## NaH (Fm-3m), neutral H vacancy, 54-atom cell, H-rich
AM05 results
remark: doubtful: it includes the strain energy of another functional's geometry
energy of formation: 1.29 eV

## Ca₂TaPt₃Ge₄ (P4̄m2, tetragonal), neutral vacancy on the Pt sublattice (V(Pt)) (8-fold site), 30-atom cell, from the pure elements
r2SCAN+SOC results
energy of formation: 2.83 eV

## Au2AgIn2 (Pmmn), neutral In vacancy (10-fold site), 30-atom cell, from the pure elements
r²SCAN results
energy of formation: 1.29 eV

## La₂CuZnSi₂ (P6̄m2, hexagonal), neutral vacancy on the La sublattice (V(La)), 24-atom cell, from the pure elements
TM results
remark: doubtful: it includes the strain energy of another functional's geometry
energy of formation: 4.67 eV

## LiLuNiGe (F4̄3m, cubic), neutral vacancy on the Lu sublattice (V(Lu)), 32-atom cell, from the pure elements
PET-OMAD-S (machine-learned potential) results
energy of formation: -0.47 eV

## AgCu₅P (P4/mmm, tetragonal), neutral vacancy on the Cu sublattice (V(Cu)) (12-fold site), 28-atom cell, from the pure elements
GAM results
remark: doubtful: it includes the strain energy of another functional's geometry
energy of formation: 1.28 eV

## HfZr₂S₄Se₂ (P3̄m1, trigonal), neutral Se-on-S antisite defect (Se(S)) (next to 3 Zr), 36-atom cell, from the pure elements
mBEEF results
remark: doubtful: it includes the strain energy of another functional's geometry
energy of formation: 0.53 eV

## Zr₃GaO (Cmcm, orthorhombic), neutral Ga-on-Zr antisite defect (Ga(Zr)) (15-fold site), 30-atom cell, from the pure elements
HSE results
remark: doubtful: it includes the strain energy of another functional's geometry
energy of formation: 1.28 eV

## Y₃Se₂ (R3̄m, rhombohedral), neutral vacancy on the Y sublattice (V(Y)) (3-fold site), 35-atom cell, Y-rich
r²SCAN results
energy of formation: 2.09 eV

## Au₅Cu₃Sn₈ (P3̄m1, trigonal), neutral Sn-on-Au antisite defect (Sn(Au)) (site 2 of 3), 48-atom cell, from the pure elements
r²SCAN results
remark: doubtful
energy of formation: 1.29 eV

## CaPt₂ (P6₃/mmc, hexagonal), neutral B interstitial (Bᵢ), 36-atom cell, Pt-rich
r2SCAN+SOC results
remark: doubtful: it includes the strain energy of another functional's geometry
energy of formation: 0.89 eV

## Zr₄CuC₂N (R3̄m, rhombohedral), neutral vacancy on the Cu sublattice (V(Cu)), 32-atom cell, from the pure elements
r²SCAN results
energy of formation: 0.66 eV

## In₄Al₃Sb₇ (Cm, monoclinic), neutral vacancy on the Al sublattice (V(Al)) (site 3 of 3), 42-atom cell, from the pure elements
HSE results
remark: doubtful: it includes the strain energy of another functional's geometry
energy of formation: 3.04 eV

## Ca₂Pd₆Ge₃ (P31m, trigonal), neutral Pd-on-Ge antisite defect (Pd(Ge)), 33-atom cell, from the pure elements
PET-MAD-S 1.6 (machine-learned potential) results
energy of formation: 1.24 eV

## Ni₃Si (I4/mmm, tetragonal), neutral vacancy on the Ni sublattice (V(Ni)) (site 3 of 3), 32-atom cell, Ni-rich
HSE results
remark: doubtful: it includes the strain energy of another functional's geometry
energy of formation: 0.71 eV

## La₃Sn₄Bi (I4/mcm, tetragonal), neutral vacancy on the Bi sublattice (V(Bi)), 32-atom cell, from the pure elements
PET-OMat-S (machine-learned potential) results
energy of formation: 1.69 eV

## InAlI₄ (P2₁/m, monoclinic), neutral vacancy on the In sublattice (V(In)), 24-atom cell, from the pure elements
r2SCAN+rVV10 results
energy of formation: 1.34 eV

## VSb₂Se₄ (C2/m, monoclinic), neutral vacancy on the vanadium sublattice (v(V)) (site 2 of 2), 28-atom cell, from the pure elements
HSE results
remark: doubtful: it includes the strain energy of another functional's geometry
energy of formation: 3.29 eV

## MnFeSi (P3m1, trigonal), neutral Mn-on-Fe antisite defect (Mn(Fe)) (next to 2 Mn and 6 Si), 36-atom cell, from the pure elements
PET-OMat-S (machine-learned potential) results
remark: not the ground state
energy of formation: 0.04 eV

## Sr₂Zn₃Al₅ (P4̄m2, tetragonal), neutral Zn-on-Al antisite defect (Zn(Al)) (site 2 of 4), 30-atom cell, from the pure elements
r²SCAN results
energy of formation: 0.05 eV

## Tl₂SeCl₂Br₄ (I4/m, tetragonal), neutral vacancy on the Se sublattice (V(Se)), 36-atom cell, from the pure elements
r²SCAN results
remark: doubtful: it includes the strain energy of another functional's geometry
energy of formation: 3.67 eV

## In₃Ga₄AsSb₆ (P1, triclinic), neutral vacancy on the In sublattice (V(In)) (site 3 of 3), 28-atom cell, from the pure elements
HSE results
remark: doubtful: it includes the strain energy of another functional's geometry
energy of formation: 2.86 eV

## La₂Pt₄SnSi₃ (P4̄m2, tetragonal), neutral La-on-Pt antisite defect (La(Pt)) (site 1 of 3), 30-atom cell, from the pure elements
HSE results
remark: doubtful: it includes the strain energy of another functional's geometry
energy of formation: 2.89 eV

## Bi₂Sb₄S₂Te₇ (P3m1, trigonal), neutral vacancy on the S sublattice (V(S)) (3-fold site), 45-atom cell, from the pure elements
PET-OMat-S+D3(BJ) (machine-learned potential) results
energy of formation: 1.35 eV

## Hf₄NiSi (P4/mcc, tetragonal), neutral vacancy on the Hf sublattice (V(Hf)), 24-atom cell, from the pure elements
LDA results
remark: doubtful: it includes the strain energy of another functional's geometry
energy of formation: 3.89 eV

## CaSb₃ (C2/m, monoclinic), neutral vacancy on the Sb sublattice (V(Sb)) (5-fold site), 32-atom cell, Sb-rich
PET-OMAD-S (machine-learned potential) results
energy of formation: 0.76 eV

## RbAgZnS₂ (Cmme, orthorhombic), neutral S-on-Ag antisite defect (S(Ag)), 40-atom cell, from the pure elements
HSE results
remark: doubtful: it includes the strain energy of another functional's geometry
energy of formation: 1.67 eV

## In₃Ga₂AlSb₆ (P2, monoclinic), neutral Al-on-Ga antisite defect (Al(Ga)), 24-atom cell, from the pure elements
HSE results
remark: doubtful: it includes the strain energy of another functional's geometry
energy of formation: -0.11 eV

## GaAl₅P₃Sb₃ (Pmm2, orthorhombic), neutral vacancy on the Al sublattice (V(Al)) (next to 4 P), 24-atom cell, from the pure elements
rev-vdW-DF2 results
remark: doubtful: it includes the strain energy of another functional's geometry
energy of formation: 4.25 eV

## InAl₃P₃Sb (R3m, rhombohedral), neutral vacancy on the Al sublattice (V(Al)) (next to 1 P and 3 Sb), 32-atom cell, from the pure elements
r2SCAN+rVV10 results
remark: doubtful
energy of formation: 2.48 eV

## Ta₂Ir₂AlSb (Fdd2, orthorhombic), neutral Sb interstitial (Sbᵢ), 24-atom cell, from the pure elements
GGA-PBEsol results
energy of formation: 3.08 eV

## RhBiS₂ (R3̄m, rhombohedral), neutral Rh-on-Bi antisite defect (Rh(Bi)), 28-atom cell, from the pure elements
HSE results
remark: doubtful: it includes the strain energy of another functional's geometry
energy of formation: -0.37 eV